DFT results

When InGaAl2P4 (Pm) (2 + 2 superlattice) is calculated with GGA-PBEsol, the average distance from Ga to its 4 nearest neighbors is 2.390 Å and the average distance from In to its 4 nearest neighbors is 2.508 Å. We ran HSE on SnGeSe2 (Cm) and found that its computed electronic band gap is 0.39 eV.